First-principles data

Calculations on the (110) surface of Ru [Fm-3m] (6.7 Å film) with SevenNet-0 (machine-learned potential) yield a surface energy of 3.35 J/m².
With SevenNet-0 (machine-learned potential), we obtain for the (11-20) surface of 3R-CaSi2 [R-3m] (5.7 Å film) a surface energy of 0.82 J/m².
Calculations on the (11-20) surface plane of potassium yttrium tetrafluoride [R-3m] (6.0 Å film) with PBEsol yield a surface energy of 0.40 J/m².
Calculations on the (10-10) surface plane of delta′-niobium nitride [P63/mmc] (5.2 Å film) with PBE yield a surface energy of 2.11 J/m².